DFT results

Cu6SnGe [Pmm2] by r²SCAN, for the best-conducting or the mean polarisation -> lowest plasmon energy (best-conducting or mean polarization) 15.59 eV